HISS + transition-state theory with a kT/h prefactor run on •As≡Ga3 center near the interface of HfO₂ on GaAs(110), 1.2 Å into the GaAs from interface 2, the lower (110) face of GaAs against HfO2, total charge 0, reaction: As• + H2 → As-H + H (remark: one path at one site in one model; the dangling bond's spin starts on another atom; the released atom ends up bonded, not free; not checked against measurements) finished: log10 of the zero-point-corrected forward rate per second (at 125 °C) = 2.4, log10 of the zero-point-corrected forward rate per second (at 400 °C) = 6.9, log10 of the zero-point-corrected reverse rate per second (at 125 °C) = 0.8, log10 of the zero-point-corrected reverse rate per second (at 400 °C) = 6.0
HSE06 + transition-state theory with a kT/h prefactor run on As dangling bond (backed by two Ga and one As) near the interface of Al2O3 on As-terminated GaAs(001), 1.6 Å into the GaAs from interface 2, the lower As-terminated (001) face of GaAs against Al2O3, total charge 0, reaction: As-H → bare As + H in a nearby bond (remark: one path at one site in one model; a route with other bond changes is lower; the bonds that change differ from those named; not checked against measurements) finished: log10 of the zero-point-corrected forward rate per second (at 125 °C) = -1.8, log10 of the zero-point-corrected forward rate per second (at 400 °C) = 4.5, log10 of the zero-point-corrected reverse rate per second (at 125 °C) = -7.5, log10 of the zero-point-corrected reverse rate per second (at 400 °C) = 1.1
r²SCAN + transition-state theory with a kT/h prefactor run on an O vacancy near the interface of SiO2 on the polar faces of 4H-SiC, 5.2 Å into the amorphous SiO2 from interface 1, the Si face, (0001), of 4H-SiC against SiO2, total charge 0, reaction: Si-Si + H2O → Si-OH + H-Si (remark: one path at one site in one model; not checked against measurements) finished: log10 of the zero-point-corrected forward rate per second (at 125 °C) = -1.4, log10 of the zero-point-corrected forward rate per second (at 400 °C) = 4.7, log10 of the zero-point-corrected reverse rate per second (at 125 °C) = -27.3, log10 of the zero-point-corrected reverse rate per second (at 400 °C) = -10.6
HSE06 + transition-state theory with a kT/h prefactor run on Si DB (Si_3 back-bonded) near SiO₂/Si₀.₇₅Ge₀.₂₅(001), with Si₀.₇₅Ge₀.₂₅ strained to Si, 0.8 Å into the Si0.75Ge0.25 from interface 2, total charge 0, reaction: Si• + HCl → Si-Cl + H (remark: one path at one site in one model; the released atom ends up bonded, not free; not checked against measurements) finished: log10 of the zero-point-corrected forward rate per second (at 125 °C) = 9.4, log10 of the zero-point-corrected forward rate per second (at 400 °C) = 11.1, log10 of the zero-point-corrected reverse rate per second (at 125 °C) = -1.1, log10 of the zero-point-corrected reverse rate per second (at 400 °C) = 4.9
RPBE + transition-state theory with a kT/h prefactor run on V_O near the Si₄O₅N₂/Si(001) interface, 0.3 Å into the amorphous Si4O5N2 from interface 1, total charge 0, reaction: Si-Si + HF → Si-F + H-Si (remark: one path at one site in one model; the reactants have a lower arrangement; not checked against measurements) finished: log10 of the zero-point-corrected forward rate per second (at 125 °C) = 9.7, log10 of the zero-point-corrected forward rate per second (at 400 °C) = 11.3
r²SCAN + transition-state theory with a kT/h prefactor run on an O vacancy near the interface of amorphous SiO2 on amorphous InGaZnO4, 0.3 Å into the amorphous SiO2 from interface 1, total charge +1, reaction: H in the O vacancy → the vacancy + H on a nearby anion (remark: one path at one site in one model; may include a change elsewhere in the stack; not checked against measurements) finished: log10 of the zero-point-corrected forward rate per second (at 125 °C) = -9.8, log10 of the zero-point-corrected forward rate per second (at 400 °C) = -0.3, log10 of the zero-point-corrected reverse rate per second (at 125 °C) = -2.5, log10 of the zero-point-corrected reverse rate per second (at 400 °C) = 4.1
HISS + transition-state theory with a kT/h prefactor run on dangling bond on a Ge atom back-bonded to two Ge and one Si, near the interface between SiO₂ and unstrained Si₀.₂₅Ge₀.₇₅(001), 0.5 Å into the Si0.25Ge0.75 from interface 2, total charge 0, reaction: Ge• + H2O → Ge-OH + H (remark: one path at one site in one model; the released atom ends up bonded, not free; not checked against measurements) finished: log10 of the zero-point-corrected forward rate per second (at 125 °C) = -5.8, log10 of the zero-point-corrected forward rate per second (at 400 °C) = 2.1, log10 of the zero-point-corrected reverse rate per second (at 125 °C) = 1.5, log10 of the zero-point-corrected reverse rate per second (at 400 °C) = 6.4
RPBE + transition-state theory with a kT/h prefactor run on dangling bond of N3≡Si• type near the Si₃N₄ interface with both polar faces of Al₀.₂₅Ga₀.₇₅N, 1.0 Å into the amorphous Si3N4 from interface 2, the N face, (000-1), of Al0.25Ga0.75N against Si3N4, total charge 0, reaction: Si• + H2 → Si-H + H (remark: one path at one site in one model; not checked against measurements) finished: log10 of the zero-point-corrected forward rate per second (at 125 °C) = 6.7, log10 of the zero-point-corrected forward rate per second (at 400 °C) = 9.5
r²SCAN + transition-state theory with a kT/h prefactor run on dangling bond on a silicon atom with two Si and one O nearest neighbors, in the vicinity of the interface of the Si(001)/SiO₂/HfO₂ stack, 0.6 Å into the Si from interface 1, the upper (001) face of Si against SiO2, total charge 0, reaction: Si-H + HCl → Si-Cl + H2 (remark: one path at one site in one model; not checked against measurements) finished: log10 of the zero-point-corrected forward rate per second (at 125 °C) = -20.5, log10 of the zero-point-corrected forward rate per second (at 400 °C) = -6.6
r²SCAN + transition-state theory with a kT/h prefactor run on V_O near the interfaces of a Hf₀.₅Zr₀.₅O₂/SiO₂ bilayer on Si(001), 0.9 Å into the amorphous SiO2 from interface 2, the first interface of SiO2 with Hf0.5Zr0.5O2, total charge +1, reaction: H in the O vacancy → the vacancy + H on a nearby anion (remark: one path at one site in one model; not checked against measurements) finished: log10 of the zero-point-corrected forward rate per second (at 125 °C) = -24.7, log10 of the zero-point-corrected forward rate per second (at 400 °C) = -9.1, log10 of the zero-point-corrected reverse rate per second (at 125 °C) = 3.5, log10 of the zero-point-corrected reverse rate per second (at 400 °C) = 7.6
HSE06+D3(BJ) + transition-state theory with a kT/h prefactor run on an O vacancy near the interface of amorphous HfO2 on monolayer MoS2, 3.1 Å into the amorphous HfO2 from interface 1, total charge +1, reaction: H in the O vacancy → the vacancy + H on a nearby anion (remark: one path at one site in one model; not checked against measurements) finished: log10 of the zero-point-corrected forward rate per second (at 125 °C) = -17.3, log10 of the zero-point-corrected forward rate per second (at 400 °C) = -4.7
r²SCAN + transition-state theory with a kT/h prefactor run on an O vacancy near the interface of amorphous ZrO2 on amorphous SiO2, 0.8 Å into the amorphous SiO2 from interface 1, total charge +1, reaction: H in the O vacancy → the vacancy + H on a nearby anion (remark: one path at one site in one model; not checked against measurements) finished: log10 of the zero-point-corrected forward rate per second (at 125 °C) = 0.3, log10 of the zero-point-corrected forward rate per second (at 400 °C) = 5.7, log10 of the zero-point-corrected reverse rate per second (at 125 °C) = -6.0, log10 of the zero-point-corrected reverse rate per second (at 400 °C) = 2.0
r²SCAN+rVV10 + transition-state theory with a kT/h prefactor run on a regular Ga-O bond near the interface of amorphous Al2O3 on amorphous InGa3Zn2O8, 0.9 Å into the amorphous InGa3Zn2O8 from interface 2, total charge 0, reaction: Ga-O + H2 → Ga-H + H-O (remark: one path at one site in one model; not checked against measurements) finished: log10 of the zero-point-corrected forward rate per second (at 125 °C) = 0.6, log10 of the zero-point-corrected forward rate per second (at 400 °C) = 5.8, log10 of the zero-point-corrected reverse rate per second (at 125 °C) = 10.6, log10 of the zero-point-corrected reverse rate per second (at 400 °C) = 11.8
r²SCAN+rVV10 + transition-state theory with a kT/h prefactor run on dangling bond on an N atom bonded to three Ga, near SiO₂/polar-Al₀.₂₅Ga₀.₇₅N interfaces, 0.9 Å into the Al0.25Ga0.75N from interface 2, the N face, (000-1), of Al0.25Ga0.75N against SiO2, total charge 0, reaction: N• + H2 → N-H + H (remark: one path at one site in one model; a route with other bond changes is lower; a higher saddle may be missing; not checked against measurements) finished: log10 of the zero-point-corrected forward rate per second (at 125 °C) = -2.0, log10 of the zero-point-corrected forward rate per second (at 400 °C) = 4.3, log10 of the zero-point-corrected reverse rate per second (at 125 °C) = -6.1, log10 of the zero-point-corrected reverse rate per second (at 400 °C) = 1.9
HISS + transition-state theory with a kT/h prefactor run on Ge dangling bond with three Ge back-bonds in the near-interface region of Ge(001) covered by GeO₂, 1.5 Å into the Ge from interface 2, total charge 0, reaction: Ge• + H2 → Ge-H + H (remark: one path at one site in one model; the released atom ends up bonded, not free; more than one step, with one saddle converged; not checked against measurements) finished: log10 of the zero-point-corrected forward rate per second (at 125 °C) = -4.5, log10 of the zero-point-corrected forward rate per second (at 400 °C) = 2.8
HISS + transition-state theory with a kT/h prefactor run on ordinary near-interface As–As bond in Al₂O₃/In₀.₅Ga₀.₅As(001) (As-terminated substrate), 1.2 Å into the In0.5Ga0.5As from interface 2, the lower As-terminated (001) face of In0.5Ga0.5As against Al2O3, total charge +1, reaction: among the atoms of As-H-As, a step that breaks As-As and As-H and forms As-As and O-H (remark: one path at one site in one model; a more direct path may be much lower; more than one step, with one saddle converged; not checked against measurements) finished: log10 of the zero-point-corrected forward rate per second (at 125 °C) = -11.7, log10 of the zero-point-corrected forward rate per second (at 400 °C) = -1.4, log10 of the zero-point-corrected reverse rate per second (at 125 °C) = 5.0, log10 of the zero-point-corrected reverse rate per second (at 400 °C) = 8.5